Compound, System, Theory, Remark, Energy of mixing from GaSe and AlSe as such sheets [meV/atom]
AlGa5Se6, free-standing 2D crystal, LAK, doubtful: it includes the strain energy of another functional's geometry, -4.385